{"compound": "NaCrSi₂O₆", "space_group": "C2/c", "method": "r²SCAN+U", "root mean square displacement (RMSD) of Na along the crystallographic a axis at 298 K [angstrom]": 0.131, "u_rms(Na) along b at 298 K [angstrom]": 0.090, "r.m.s. amplitude of thermal vibration of Na along the c-axis at T = 298 K [angstrom]": 0.107, "root mean square displacement (RMSD) of Cr along the crystallographic a axis at 298 K [angstrom]": 0.056, "u_rms(Cr) along b at 298 K [angstrom]": 0.057, "r.m.s. amplitude of thermal vibration of Cr along the c-axis at T = 298 K [angstrom]": 0.057}
{"compound": "NbSe2Cl2", "space_group": "P-1", "method": "r²SCAN+rVV10", "root mean square displacement (RMSD) of Nb along the crystallographic a axis at 298 K [angstrom]": 0.083, "u_rms(Nb) along b at 298 K [angstrom]": 0.076, "r.m.s. amplitude of thermal vibration of Nb along the c-axis at T = 298 K [angstrom]": 0.099, "root mean square displacement (RMSD) of Se along the crystallographic a axis at 298 K [angstrom]": 0.105, "u_rms(Se) along b at 298 K [angstrom]": 0.103, "r.m.s. amplitude of thermal vibration of Se along the c-axis at T = 298 K [angstrom]": 0.119}